Calculated properties

| Compound | Space group | System | Theory | Remark | Result |
|---|---|---|---|---|---|
| Ru | P63/mmc | ordered alloy with Nb on 1 of 16 Ru sites, neutral Ru15Nb cell of symmetry P-6m2, in tension along [0001], other stresses relaxed | RPBE | not checked against measurements; earlier instabilities weren't tested; the pure host has one before its peak | ideal tensile strength (first peak of the true stress) 35.0 GPa; engineering tensile strain at the peak stress 11.2 %; change in the ideal tensile strength from the pure host's -12.0 % |
| W5Si3 | #140 | W5Si3-type structure, in tension along [100], other stresses relaxed | r²SCAN | this method missed its lab check | ideal tensile strength (first peak of the true stress) 24.8 GPa; ratio of the ideal strength to the Young's modulus 0.062 |